orthorhombic Ga2SeTe2 (No. 44) by DFT-PBEsol -> isotropic shear modulus μ (Hill approximation) 17.64 GPa, Young's modulus (Voigt–Reuss–Hill average) 43.50 GPa, ν_VRH 0.233, longitudinal acoustic velocity (polycrystalline average) 3.050 km s⁻¹, transverse wave speed cT in a polycrystalline solid 1.799 km s⁻¹
monoclinic rubidium strontium cadmium oxide (Rb2SrCd2O4) (No. 12) by DFT-PBEsol -> isotropic shear modulus μ (Hill approximation) 24.69 GPa, Young's modulus (Voigt–Reuss–Hill average) 63.13 GPa, ν_VRH 0.278, longitudinal acoustic velocity (polycrystalline average) 3.941 km s⁻¹, transverse wave speed cT in a polycrystalline solid 2.184 km s⁻¹
Mg4Cu4SnSb3 (P-43m) by PET-OMAD-S (machine-learned potential) -> isotropic shear modulus μ (Hill approximation) 39.59 GPa, Young's modulus (Voigt–Reuss–Hill average) 99.66 GPa, ω_max(Γ) of the simulation cell 240.5 1/cm, mixing energy relative to MgCuSn and MgCuSb in the F-43m structure -1.567 meV/atom, ν_VRH 0.259, longitudinal acoustic velocity (polycrystalline average) 4.516 km s⁻¹
cubic potassium tin tantalum oxide (K2SnTaO6) (No. 225) by SevenNet-l3i5 (machine-learned potential) -> isotropic shear modulus μ (Hill approximation) 74.52 GPa, Young's modulus (Voigt–Reuss–Hill average) 192.7 GPa, second-order elastic constant C11 292.6 GPa, second-order elastic constant C12 86.27 GPa, second-order elastic constant C44 59.81 GPa, ν_VRH 0.293
tetragonal Ni-In compound NiIn2 (No. 123) by PET-OMat-S (machine-learned potential) -> isotropic shear modulus μ (Hill approximation) 30.38 GPa, Young's modulus (Voigt–Reuss–Hill average) 80.16 GPa, second-order elastic constant C11 125.4 GPa, second-order elastic constant C12 34.80 GPa, second-order elastic constant C13 53.05 GPa, second-order elastic constant C33 136.8 GPa
tetragonal Ti-Rh-Cu compound TiRhCu2 (No. 123) by PET-MAD-S 1.6 (machine-learned potential) -> isotropic shear modulus μ (Hill approximation) 66.77 GPa, Young's modulus (Voigt–Reuss–Hill average) 176.7 GPa, second-order elastic constant C11 238.8 GPa, second-order elastic constant C12 163.8 GPa, second-order elastic constant C13 124.9 GPa, second-order elastic constant C33 209.9 GPa
rhombohedral thallium scandium telluride (TlScTe2) (No. 160) by PET-OMat-S (machine-learned potential) -> isotropic shear modulus μ (Hill approximation) 17.33 GPa, Young's modulus (Voigt–Reuss–Hill average) 44.05 GPa, second-order elastic constant C11 52.26 GPa, second-order elastic constant C12 19.39 GPa, second-order elastic constant C13 21.33 GPa, second-order elastic constant C33 61.14 GPa
trigonal lead silver selenide (PbAg2Se2) (No. 164) by vdW-DF2 -> isotropic shear modulus μ (Hill approximation) 12.72 GPa, Young's modulus (Voigt–Reuss–Hill average) 34.62 GPa, second-order elastic constant C11 57.97 GPa, second-order elastic constant C12 31.41 GPa, second-order elastic constant C13 32.64 GPa
YIn2ScN4 (Pm) by PET-OMAD-S (machine-learned potential) -> isotropic shear modulus μ (Hill approximation) 39.26 GPa, Young's modulus (Voigt–Reuss–Hill average) 106.7 GPa, ν_VRH 0.358, longitudinal acoustic velocity (polycrystalline average) 5.652 km s⁻¹, transverse wave speed cT in a polycrystalline solid 2.655 km s⁻¹, elastic-constant Debye temperature TD 355.8 K
tetragonal beryllium cadmium mercury telluride (BeCdHg2Te4) (No. 82) by PET-OMat-S (machine-learned potential) -> isotropic shear modulus μ (Hill approximation) 17.16 GPa, Young's modulus (Voigt–Reuss–Hill average) 44.76 GPa, ω_max(Γ) of the simulation cell 405.6 1/cm, mixing energy relative to BeCd3Te4 and BeHg3Te4 in the I-42m structure 1.437 meV/atom, ν_VRH 0.304, longitudinal acoustic velocity (polycrystalline average) 3.040 km s⁻¹
rhombohedral Cl2ILa (No. 166) by PET-OMAD-S+D3(BJ) (machine-learned potential) -> isotropic shear modulus μ (Hill approximation) 16.97 GPa, Young's modulus (Voigt–Reuss–Hill average) 45.31 GPa, second-order elastic constant C11 80.26 GPa, second-order elastic constant C12 59.00 GPa, second-order elastic constant C13 18.86 GPa, second-order elastic constant C33 70.13 GPa
cubic Hf-Ir-Au-In compound HfIrAuIn (No. 216) by PET-OMAD-S (machine-learned potential) -> isotropic shear modulus μ (Hill approximation) 22.80 GPa, Young's modulus (Voigt–Reuss–Hill average) 65.50 GPa, second-order elastic constant C11 175.9 GPa, second-order elastic constant C12 170.7 GPa, second-order elastic constant C44 64.04 GPa, ν_VRH 0.437
monoclinic Co-Ni compound Co3Ni5 (No. 10) by PET-OMat-S (machine-learned potential) -> isotropic shear modulus μ (Hill approximation) 97.42 GPa, Young's modulus (Voigt–Reuss–Hill average) 249.3 GPa, ν_VRH 0.280, longitudinal acoustic velocity (polycrystalline average) 5.934 km s⁻¹, transverse wave speed cT in a polycrystalline solid 3.281 km s⁻¹, elastic-constant Debye temperature TD 492.6 K
monoclinic Ba2Cl2O2Zn (No. 12) by HISS+SOC -> isotropic shear modulus μ (Hill approximation) 19.08 GPa, Young's modulus (Voigt–Reuss–Hill average) 49.47 GPa, ν_VRH 0.296, longitudinal acoustic velocity (polycrystalline average) 3.811 km s⁻¹, transverse wave speed cT in a polycrystalline solid 2.051 km s⁻¹, elastic-constant Debye temperature TD 239.1 K
tetragonal Y-Zr-Cu compound YZr2Cu (No. 99) by MACE-MPA-0 (machine-learned potential) -> isotropic shear modulus μ (Hill approximation) 35.56 GPa, Young's modulus (Voigt–Reuss–Hill average) 91.18 GPa, second-order elastic constant C11 126.6 GPa, second-order elastic constant C12 33.91 GPa, second-order elastic constant C13 52.03 GPa, second-order elastic constant C33 99.38 GPa
cubic Mg-Sc-Rh compound MgScRh4 (No. 216) by PET-OMAD-S (machine-learned potential) -> isotropic shear modulus μ (Hill approximation) 81.98 GPa, Young's modulus (Voigt–Reuss–Hill average) 214.0 GPa, second-order elastic constant C11 263.0 GPa, second-order elastic constant C12 143.2 GPa, second-order elastic constant C44 101.2 GPa, ν_VRH 0.305